According to PBEsol on HSE06 geometries, a substitutional Lu impurity at the Hf site (LuHf) in m-HfO2 (charge +1, spin 1, about C1 symmetry, nucleus: O with 2 Hf at 2.10 to 2.27 Å and 1 Lu at 2.25 Å, 2.82 Å from the atom with the most spin) (remark: a lower, rearranged state exists) has an a_iso(¹⁷O) of -11.7 MHz, a ¹⁷O dipolar hyperfine coupling T (A∥ = a_iso + 2T) of -27.1 MHz, an e²qQ/h for ¹⁷O of -5.53 MHz and a Voronoi atomic spin population ρ of 0.507 electrons.
At the RPBE//rev-vdW-DF2 level, the reaction CH3NH2* → CH2NH2* + H* on Al/Ru-terminated RuAl(110) shows an activation energy (E_a) relative to the adsorbed reactant state of 0.89 eV and a transition-state energy relative to the gas-phase reactant of 0.27 eV.
At the RPBE-D3//r²SCAN+rVV10 level, CF2 adsorbed on bare 4H-SiC(11-20) (coverage 0.93 per nm², intact) (remark: the same calculation in r2SCAN+rVV10 missed its lab check; at best metastable, as a reacted form is lower in r2SCAN+rVV10) shows an adsorption energy, negative when adsorption is favourable of -2.73 eV.
At the r2SCAN level, Mn at the Σ13 symmetric tilt grain boundary of hcp Ru with boundary plane (31-40) and tilt axis [0001] (most favorable segregation site, 1 solute per 0.83 nm²) shows a distance from the Mn solute to the nearest Ru atom of 2.65 Å, a Mn solute charge from Bader analysis of 0.79 e, a local magnetic moment of the Mn solute from Hirshfeld analysis of 3.79 μ_B and a Voronoi atomic volume of segregated Mn of 16.2 Å3.
According to r2SCAN, an O atom (bonded to 3 Ga; 2.47 Å from the defect) at an O vacancy with one H 2.1 Å away (charge -1; as H on metal; the missing O was bonded to 3 Ga; the metals nearest to the vacant site are Ga at 1.5 Å, Ga at 1.7 Å, Ga at 2.5 Å, Ga at 3.5 Å and Zn at 3.5 Å) in amorphous Ga-Zn oxide (Ga:Zn = 5:1) (remark: such values missed their lab check; a learned potential made the glass; metals trap two of the electrons; the sign means little, as η is near 1) has a ¹⁷O NMR quadrupolar coupling parameter C_Q of 3.46 MHz and an asymmetry η_Q of the quadrupole coupling tensor of 0.98.
At the r²SCAN+rVV10 level, a single Co adatom on the Ta(110) surface alloy with 25 at.% Pd in the outermost layer (remark: functionals disagree on its spin; the added element's arrangement is assumed) shows a nearest-neighbor Ta distance at the saddle point of the minimum-barrier hop of 2.41 Å, an elevation above the unadsorbed surface's outermost atom at the activated state of the easiest hop of 1.76 Å, a Bader charge at the saddle point of the lowest-barrier hop of -0.17 e and a magnitude of the adatom's Hirshfeld spin moment at the transition state of the lowest-barrier hop of 2.05 μ_B.
According to TASK, a missing As atom near the Al2O3/GaAs(001) interface, As-terminated on the GaAs side (0.7 Å from interface 1 toward the GaAs bulk, top As-terminated (001) GaAs/Al2O3 boundary, bonds to 2 Al + 2 Ga) (remark: one site in one model; includes a wider rearrangement of the stack; the defect moves or rebonds away from this site; the same calculation in HSE06 missed its lab check) has an E(0/-1) − E_V, with E_V of GaAs of 0.10 eV.
According to TASK on r²SCAN+rVV10 geometries, a shorted capacitor of wurtzite Al0.67Sc0.33N (0001) between W(110) electrodes (8 cation planes thick, ordered alloy with zigzag chains of the rarer cation, bcc W strained to fit the film, abrupt single-domain model, with 1/3 N added for each outermost cation at its top interface, at the top electrode) (remark: the same calculation in r2SCAN+rVV10 missed its lab check; includes any change in the interface's bonding) has a ferroelectric modulation of the electron barrier height (polarisation away from minus towards the electrode) of -0.34 eV.
At the r2SCAN level, a defect pair of a substitutional Al impurity at the Ga site and an O interstitial (Al_Ga–O_i) in InGaZnO4 [P2/m, monoclinic] (no cation disorder, net spin moment 1 μB in charge state -1 and 0 μB in charge state -2, charge state -2 being a metastable configuration) (remark: one charge is never the lowest (negative U); the pair isn't bound at some charges; such energies were too low in their lab check) shows a vertical excitation energy from the defect level to the CBM, initial charge state -2 of 1.22 eV and a vertical photoluminescence energy for hole capture at charge -2 of 0.57 eV.
At the ωB97M-V//r²SCAN+rVV10 level, the etch step (*O)Si(CH3)3 + HF(g) + H2O(g) → (*O)SiF(CH3)2 + CH4(g) + H2O(g) (HF replacing CH3, with H2O as the proton's relay) on TMS-capped α-cristobalite SiO2(101) (2.4 OTMS/nm², 2.4 OH/nm²) (1.63 nm² surface cell) (remark: not checked against measurements) shows a total co-adsorption energy of the two molecules in the initial state, negative for binding of -1.33 eV, an energy of the separated products relative to the separated reactants of -1.88 eV, an energy change from the separated reactants to the products as adsorbed, desorption not included of -2.32 eV and an energy to desorb both gaseous products of 0.44 eV.
At the r2SCAN level, Se-doped 3C-SiC (F-43m) with 3.12% of the C sites substituted (1.5×10²¹ cm⁻³) (periodic impurity array (q = 0), undoped r2SCAN latt. params., site sym. -43m) (remark: not checked against measurements) shows a mean nearest-neighbour distance of selenium of 2.253 Å, a Se offset from the regular lattice position of 0.00 Å and an average first-shell distance around the replaced atom in the undoped lattice of 1.887 Å.
At the r²SCAN+rVV10//rev-vdW-DF2 level, MoBr4* on H-precovered Mo(110), 10.7 H nm⁻² (surface cell area 1.12 nm²) (remark: the same calculation in rev-vdW-DF2 missed its lab check on clean surfaces; it may split as it lands) shows a surface binding energy of the adsorbate, E_b (negative if bound) of -5.15 eV.
At the HSE06-D3(BJ)//r²SCAN+rVV10 with a ωB97M-V cluster correction level, the reaction Ge2H6(g) → GeH3* + GeH3* (dissociative adsorption; GeH3 goes to the Ge atom and GeH3 to the Ga atom) at the two atoms of one dimer (bare Ge and bare Ga) on otherwise H-covered Ge(001)-2×1 (2.56 nm² cell) (remark: r2SCAN+rVV10 missed its lab check on barriers) shows an activation energy from the adsorbed state of 1.00 eV, a relative energy of the transition state (zero = separated reactants) of 0.34 eV and an overall reaction barrier, maximum energy rise from any state to a subsequent state of 1.00 eV.
According to PBEsol, Si diffusion along the Σ11 (332)[1-10] symmetric tilt grain boundary in bcc W (remark: the same calculation in r2SCAN missed its lab check) has an activation energy for diffusion along [1-10] (including any defect formation energy) of 3.71 eV, an activation energy for diffusion along [11-3] (including any defect formation energy) of 2.70 eV, a change in diffusion activation energy from bulk to boundary (direction of lowest activation energy) of -2.27 eV and a segregation-corrected activation energy difference, Q_gb + E_seg − Q_bulk (easiest direction) of -3.36 eV.
At the DD-PBE0 on HSE06 geometries level, a defect pair of B on a lattice site and S on a lattice site (BGe–SGe) in Ge (at the measured lattice, charge 0, spin 1/2, about Cs symmetry, nucleus: Ge with 4 Ge at 2.44 to 2.45 Å, 3.94 Å from the atom with the most spin, mean of 2 alike) shows a Voronoi atomic spin population ρ of 0.027 electrons.
According to r²SCAN molecular dynamics, a recoiling Al atom in AlN [P63mc] (wurtzite structure, bonded to 4 N, 192-atom cell at 0 K, kicked about 3° off [000-1], 69° from pointing at a bonded neighbour, on a line that passes 0.2 Å from the N atom 3.1 Å ahead) (remark: not checked against measurements) has a threshold displacement energy for any permanent damage of 102 eV and a threshold displacement energy for Frenkel pair formation (not necessarily involving the struck atom) of 102 eV.
At the RPBE ΔSCF on r²SCAN+rVV10 geometries level, a surface Cu atom (bonded to H and 9 Cu, and to Si of the adsorbate; level with the adsorbate-free surface's top heavy atom; one of 2 alike) beside intact adsorbed SiH3(NMe2) on pristine copper (111) substrate (adsorbed at a surface density of 1.14 × 10¹⁴ per cm²) (remark: its lab check passed, but had no case like this) shows a Cu 2p3/2 BE (vs. E_F, one-point calibration to experiment) of 933.37 eV and an E_B(Cu 2p3/2) − E_B(substrate Cu 2p3/2) of 0.56 eV.
At the r2SCAN level, a defect pair of a substitutional Si impurity at the Al site and H at an interstitial site (Si_Al–H_i) in AlAs (charge 0, C3v symmetry, atom: the defect's H, with 1 Si as neighbours) shows an Einstein frequency along the stiffest axis (all other atoms fixed) of 1771 cm-1, a middle principal Einstein frequency of the atom with the rest of the lattice held fixed of 877 cm-1 and an Einstein-oscillator wavenumber ν̃_E for one atom vibrating along its axis of smallest force constant in an otherwise rigid lattice of 876 cm-1.
At the optB88-vdW//rev-vdW-DF2 level, the balanced reaction 5 Mo(C6H6)2 + 3 SiH3N(CH3)2 → Mo5Si3 + 10 C6H6 + 3 CH3NCH2 + 6 H2 (solid Mo5Si3, all other species gaseous) (remark: this method missed its lab check, putting depositions too far uphill) shows a ΔE_rxn (electronic) of -6.46 eV, a reaction Gibbs energy at 200 °C with all gaseous species at partial pressures of 1 bar of -14.38 eV, a reaction Gibbs energy at 300 °C with all gaseous species at partial pressures of 1 bar of -15.89 eV and a reaction Gibbs energy at 400 °C with all gaseous species at partial pressures of 1 bar of -17.40 eV.
At the r²SCAN+rVV10 level, an As atom (bonded to 3 H, and to Al of the surface) of intact adsorbed AsH3 on a-Al2O3 (7.2 F/nm²) (adsorbed at a surface density of 0.90 × 10¹⁴ per cm²) (remark: one small patch, and a learned potential made the glass; the surface is metastable, as it has a lower form) shows an arsenic–hydrogen bond length of 1.50 Å, an adsorbate–substrate bond distance d(As–Al) of 2.66 Å and a z coordinate relative to the highest non-hydrogen atom of the slab without adsorbate of 0.8 Å.
According to rev-vdW-DF2//r²SCAN+rVV10, NH2 on fluorinated MgO(111) carrying 13.1 bridge-bonded F per nm² (molecularly adsorbed at 1.09 per nm²) (remark: not checked against measurements) has an adsorption energy, negative when adsorption is favourable of -0.10 eV.
At the r²SCAN+rVV10 level, the ligand transfer F* + SiCl4 → Cl* + SiFCl3, which hands Cl to a top Zr atom (originally bonded to 5 F and 3 O; already with 1 Cl in place of as many F) on F-terminated m-ZrO2(-111) (18.0 F nm⁻²) (1.33 nm² surface cell) (remark: the product has a lower form; the starting surface has a lower form; the surface is metastable, as it has a lower form) shows a d(Cl–Zr) of the new bond in the product of 2.39 Å.
At the r²SCAN+rVV10 level, the reaction Zr(Me2amd)3* + F* → Zr vacancy + ZrF(Me2amd)3(g) (Me2amd = N,N'-dimethylacetamidinate) at a top Zr atom (originally bonded to 6 F) on beta-ZrF4 (-111) (1.80 nm² surface cell) (remark: not checked against measurements) shows an etch product desorption energy of 3.11 eV.
At the RPBE//rev-vdW-DF2 level, the reaction Ti(N(CH3)2)2Cl2* + H* → Ti(N(CH3)2)2Cl* + HCl* on Si-terminated C54-TiSi2(111) precovered with 13.9 H per nm² (surface cell area 1.36 nm²) (remark: the surface itself rearranges; the barrier may be too high, as the path starts above the reactants' lowest state; the layer rearranges into a higher form than its reference, and a lower one may exist; may include a further rebuilding of the surface) shows a transition-state energy relative to the separately adsorbed reactants of 2.36 eV.
According to HISS, interstitial H near the interface of amorphous Al2O3 on monolayer MoS2 (2.4 Å into the amorphous Al2O3 from interface 1, bonded to 1 O at charge +1, bonded to 1 H at charge -1, Fermi level at the VBM of monolayer MoS2, against H2 molecules) (remark: one site in one model; its depth differs with its charge; not checked against measurements) has a ΔH_f (q = +1) of -2.33 eV.
At the PBEsol ΔSCF on r²SCAN+rVV10 geometries level, a surface Co atom (bonded to 9 Co, and to C and O of the adsorbate; level with the adsorbate-free surface's top heavy atom; one of 3 alike) beside the adsorbed product of the step CCTBA → CO* + C11H10Co2O5* (CCTBA dissociates at its Co-C bond) on pristine cobalt (0001) substrate (adsorbed at a surface density of 1.19 × 10¹⁴ per cm²) (remark: its lab check passed, but had no case like this; the product may have lower forms; about the mean of a spin-split line) shows an E_B(Co 2p3/2) − E_B(substrate Co 2p3/2) of -0.13 eV.
According to HSE06, a defect pair of a Ga vacancy and F at an interstitial site (V_Ga–F_i) in GaN (net magnetization 1 μB (q = -1), 0 μB (q = -2)) (remark: the carrier changes its orbital on the way; such barriers missed their lab check, and real ones can be far lower) has a height of the crossing point above the initial-state minimum in the configuration coordinate diagram, electron capture at q = -1 of 0.13 eV, an electron capture barrier from Marcus theory (initial charge state -1) of 0.16 eV and a Marcus barrier height for hole trapping at the defect with charge -2 of 0.72 eV.
According to r²SCAN+rVV10 with HSE06 band edges, a substitutional Ta impurity at the Sb site (TaSb) in stibnite (Sb2S3) (Wyckoff position 4c, coordinated by 5 S at an average distance of 2.70 Å) (remark: a lower state may be missing; spin-orbit coupling matters here, and is left out; less sure for a partly filled d or f shell) has an E(2+/+) - E_VBM of 1.37 eV, an E_CBM - E(2+/+) of 0.46 eV, an E(+/−) - E_VBM of 1.42 eV and an E_CBM - E(+/−) of 0.41 eV.
According to r2SCAN, interstitial O near SiO2 on the (0001) and (000-1) faces of 4H-SiC (d = 4.6 Å into 4H-SiC, interface 1, 4H-SiC (0001) (Si face)/SiO2, q = 0: bonded to 1 C + 1 Si, q = -2: bonded to 3 Si) (remark: one site in one model; one charge is only metastable; a charge may be bound only by the small cell; the same calculation in HSE06 missed its lab check) has an E(0/-1) − E_V in terms of the 4H-SiC valence band edge of 2.98 eV.
According to binary-encounter-Bethe (BEB) theory on G0W0 levels//ωB97X-D3(BJ), gaseous PCl2(OtBu) (name: (tert-butoxy)dichlorophosphine) (remark: this method missed its lab check) has a maximum total EI cross section of 23.0 Å².
At the HSE06 on r²SCAN geometries level, a Ga atom (bonded to 5 O; 3.84 Å from the defect) at an O vacancy (charge 0; the missing O was bonded to 3 Ga; nearest metals Ga at 1.6 Å, Ga at 2.0 Å, Ga at 2.1 Å, In at 3.3 Å and Ga at 3.4 Å) in In-Ga-O in the amorphous phase (In:Ga at. ratio 1:2) (remark: such values missed their lab check; a learned potential made the glass; includes a lasting rearrangement of the glass) shows a ⁷¹Ga quadrupole coupling C_Q (eQV_zz/h) of -9.3 MHz.
According to harmonic transition-state theory on r²SCAN+rVV10//rev-vdW-DF2, the reaction Si3H8* → SiH3SiHSiH3* + H* on Si-terminated TaSi2(10-12) precovered with 7.9 CH3 per nm² (surface cell area 1.53 nm²) (remark: the same calculation in rev-vdW-DF2 missed its lab check on clean surfaces' barriers; the surface itself rearranges; the layer rearranges into a higher form than its reference, and a lower one may exist; an adsorbed state may be short-lived; the layer has a lower arrangement that the search missed; the saddle has no imaginary mode on a rigid slab; counts from the reactant's rearranged layer; the top may be too high, as its layer is in a higher form than the reactant's; the saddle is mainly another motion than the bond's breaking; further bonds break past the saddle) has a log10 of the site-normalized backward rate constant in s⁻¹ at unit coverages, 300 °C of -7.7.